According to r2SCAN on PBEsol geometries, a random distribution of Cl on the Ir sublattice of intermetallic IrAl (Pm-3m, #221) (2.8 per 100 lattice sites, or 6% of the Ir sites) (remark: many defects may have changed form on relaxing) has a density of states at the Fermi level of 0.15 states/(eV atom). According to DD-PBE0 on HSE06 geometries, interstitial H next to substitutional C on the O site in hafnium zirconate (Pc, #7) (polar orthorhombic phase, Hf and Zr in alternate (001) planes, charge 0, spin 1/2, on the O site with 2 Hf and 1 Zr at a mean 2.11 Å, about C1 symmetry, nucleus: Hf with 6 O at 2.05 to 2.23 Å, 1 C at 2.29 Å and 1 H at 2.48 Å, 2.29 Å from the atom with the most spin) (remark: this charge is never the stable one; the isotropic part lacks core polarization) has an isotropic ¹⁷⁷Hf hyperfine coupling a of 103 MHz and an axial ¹⁷⁷Hf hyperfine coupling b (A∥ = a + 2b) of 13.5 MHz. According to r2SCAN+rVV10, aluminum–gallium co-doped tetragonal Hf<sub>0.5</sub>Zr<sub>0.5</sub>O<sub>2</sub> (P42/nmc), on 6.25% and 6.25% of cation sites respectively, with 3.12% of O sites vacant as compensation (stress-free, one quasi-random Hf14Zr14Al2Ga2O62 cell) (remark: the tetragonal cell is distorted, and is tetragonal only on average) has a mean Bader charge of Al of 2.59 e, a mean Bader charge of Hf of 2.73 e, a mean Bader charge of Zr of 2.69 e, a mean Bader charge of Ga of 1.96 e and a mean Bader charge of O of -1.37 e. According to r2SCAN, N migration by the vacancy mechanism in diamond cubic Si (Fd-3m) (path: the lowest for long-range travel, on Si's site, paired with a vacancy of Si, charge 0) (remark: a rival form or path lies close; this method missed its lab check) has a migration barrier at a hydrostatic volume change of -1.5% of 3.171 eV, a migration barrier at a hydrostatic volume change of +1.5% of 2.936 eV, a migration barrier at +2% biaxial strain in the (001) plane in the most favourable orientation of 2.873 eV, a migration barrier at -1% strain under uniaxial stress along [110] in the most favourable orientation of 3.109 eV and a migration barrier at +1% strain under uniaxial stress along [110] in the most favourable orientation of 2.959 eV. According to ωB97M-V//ωB97X-D3(BJ), gaseous ZnCl(dmp) (name: chloro(3-dimethylaminopropyl)zinc) (remark: not checked against measurements; the ion is at best metastable) has an anion vertical detachment energy of 0.83 eV. At the transition-state theory on HSE06-D3(BJ)//r2SCAN+rVV10 level, the reaction [C2F3O2]* + HfCl4 → Cl* + [C2F3O2]HfCl3* at a full inhibitor layer of CF3COOH (bound by CF3COOH + OH* → C2O2F3* + H2O; 4.2 per nm²), less one molecule per cell, on a-HfO<sub>2</sub> (6.7 OH/nm²) (1.19 nm² cell, gas at 10 Pa) (remark: not checked against measurements; an unconfirmed saddle; one patch of a glass that a learned potential made; with estimated vibrations) shows a log10 of the rate constant of the reaction from the adsorbed state in s⁻¹ (250 °C) of 6.6. According to HSE06 on r2SCAN geometries, an O atom (bonded to 3 In and 1 Ga at 1.92 to 2.41 Å) in amorphous indium gallium oxide with an atomic In:Ga ratio of 3:1 (defect-free, quenched sample 4) (remark: such values missed their lab check; a learned potential made the glass) has a quadrupole coupling C_Q of ¹⁷O of -4.14 MHz. According to r2SCAN, tetragonal HfO<sub>2</sub>:Lu,Nb (P42/nmc, 3.12% Lu and 3.12% Nb relative to all cations) (stress-free, one quasi-random Hf30LuNbO64 cell) (remark: not checked against measurements) has a shortest edge of the pseudocubic cell of 5.062 Å, a middle edge of the pseudocubic cell of 5.066 Å and a longest edge of the pseudocubic cell of 5.209 Å. According to r2SCAN+rVV10//rev-vdW-DF2, Mo<sub>2</sub>(O<sub>2</sub>CCF<sub>3</sub>)<sub>4</sub> (solid) (molecular crystal, space group P-1, 1 formula unit per primitive cell) (remark: the same calculation in rev-vdW-DF2 missed its lab check on differences between like compounds; melting and decomposition are ignored; a very soft mode may overstate the entropy and pressure) has a log10 of the vapor pressure in Pa (25 °C) of -9.1, a log10 of the vapor pressure in Pa (50 °C) of -6.9, a log10 of the vapor pressure in Pa (100 °C) of -3.4, a log10 of the vapor pressure in Pa (150 °C) of -0.8 and a sublimation temperature at a vapor pressure of 1 Torr of 498 K. At the harmonic transition-state theory on rev-vdW-DF2 level, the elementary step CCHCHCCCO* + * → CCHCHCC* + CO* on Ir(211) (remark: this method missed its lab check on barriers) shows a log10 of the forward rate constant in s⁻¹ (200 °C) of 11.3, a log10 of the forward rate constant in s⁻¹ (300 °C) of 11.8, a log10 of the forward rate constant in s⁻¹ (400 °C) of 12.1 and a log10 of the backward rate constant in s⁻¹ (300 °C, per site at unit coverages) of -1.3. According to r2SCAN-D4//ωB97X-D3(BJ), gas-phase GeH<sub>3</sub>⁺ formation via e⁻ + GeH<sub>2</sub>(GeH<sub>3</sub>) → GeH<sub>2</sub> + GeH<sub>3</sub>⁺ + 2e⁻ (remark: not checked against measurements) has a thermochemical threshold energy at 0 K of 10.22 eV. According to r2SCAN+rVV10, polar orthorhombic (Pca21) ZrO2 with Sr on 6.25% of the cation sites and compensating vacancies on 3.12% of the O sites ((001) film at -2% biaxial strain, one quasi-random Zr30Sr2O62 cell) (remark: not checked against measurements) has a mean static permittivity (at fixed strain) of 24.0, a static permittivity normal to the film (at fixed strain) of 28.3, a mean optical permittivity of 4.94, a static permittivity along the long axis a (at fixed strain) of 20.6, a static permittivity along b (at fixed strain) of 23.2 and a static permittivity along the polar axis c (at fixed strain) of 28.3. At the ωB97M-V/SMD//B3LYP-D4 level, the aqueous cleavage of the Si-O bond of SiF3-OB(OH)3⁻ (a cluster model of borosilicate glass) by F⁻ (3 further explicit waters, etchant at 1 mol/L, an alternative to the lowest path found, associative path) (remark: this method missed its lab check; continuum solvation is poor at so high a charge) shows a Gibbs energy barrier at 25 °C (largest rise from the reactants or any minimum reached first) of 52.5 kJ/mol. According to RPBE ΔSCF on r2SCAN+rVV10 geometries, a Si atom (in ClSi; bonded to Cl, and to 3 Co of the surface) of reacted Si2Cl6 (split into Cl3Si2 (on Co) and 3 × Cl (on Co)) on clean Co(0001) (coverage 1.19 per nm²) (remark: not checked against measurements; other products may be lower) has a core-level Si 2p3/2 binding-energy shift (relative to Si bonded to 3 Cl and Si in gaseous Si2Cl6, after adding the adsorbate-free surface's work function) of -4.20 eV. At the r2SCAN+rVV10//rev-vdW-DF2 level, NbSi<sub>2</sub>(s) formation via NbCl<sub>5</sub>(g) + 13/8 Si<sub>2</sub>H<sub>6</sub>(g) → NbSi<sub>2</sub>(s) + 5/4 SiCl<sub>4</sub>(g) + 39/8 H<sub>2</sub>(g) (remark: this method missed its lab check, putting depositions too far uphill) shows an electronic reaction energy of -2.66 eV, a reaction free energy with each gas at 1 bar (200 °C) of -4.32 eV, a reaction free energy with each gas at 1 bar (300 °C) of -4.62 eV and a reaction free energy with each gas at 1 bar (400 °C) of -4.93 eV. According to optB88-vdW//PBE0-D3(BJ), the gas-phase reaction SiI3OC(CH3)(CHC(CH3)(O)) → CH3CCC(CH3)O + SiI3OH (remark: the same calculation in ωB97M-V missed its lab check on main-group barriers) has an activation enthalpy at 298 K (one step) of 280.9 kJ/mol.